DFT results

| formula | symmetry | system | method | density of states within about 0.2 eV of the Fermi level [states/eV per atom] |
|---|---|---|---|---|
| α-Zr | - | (10-11) facet, thickness t = 19.7 Å | PBE | 1.252 |
| Si2CGe | R3m, no. 160 | (11-20) facet, thickness t = 5.3 Å | PBEsol | 0.472 |
| ZrB12 | Fm-3m, no. 225 | (001) facet, thickness t = 11.1 Å | r2SCAN | 0.150 |
| ordered Hf0.5Ti0.5N | Pmmn, no. 59 | - | rev-vdW-DF2 | 0.367 |